DFT results

1. Li2CdSnTe2Se2 (No. 42): AM05 (remark: doubtful: it includes the strain energy of another functional's geometry) Li2CdSnTe4–Li2CdSnSe4 mixing energy (I-42m endmembers as reference) 10.74 meV/atom